First-principles data

RbAcTiO<sub>4</sub> [P2<sub>1</sub>/c] by DFT (r2SCAN) => electron self-trapping energy 1.02 eV, energy of the self-trapped electron level below the conduction band edge 2.34 eV, Ti-centered electron polaron level depth 2.34 eV
potassium molybdate [P2<sub>1</sub>/c] by DFT (r2SCAN) => electron self-trapping energy 1.08 eV, energy of the self-trapped electron level below the conduction band edge 2.34 eV, Mo-centered electron polaron level depth 2.34 eV
CsVB<sub>2</sub>O<sub>6</sub> [Pmn2<sub>1</sub>] by DFT (r2SCAN) => electron self-trapping energy 0.83 eV, energy of the self-trapped electron level below the conduction band edge 1.68 eV
potassium pentafluorotellurate [P4/nmm] by r2SCAN+rVV10 => electron self-trapping energy 1.61 eV, energy of the self-trapped electron level below the conduction band edge 4.11 eV